r²SCAN+rVV10 gives the reaction GeH4(g) → GeH3* + H* (dissociative adsorption; GeH3 goes to the C atom and H to the Si atom) at two bonded surface atoms (bare Si and bare C) on 4H-SiC(11-20) (rest of the surface covered with H) (cell area 1.07 nm²) an equilibrium length of the product's newly created Ge-C bond of 2.01 Å and an equilibrium length of the product's newly created H-Si bond of 1.49 Å.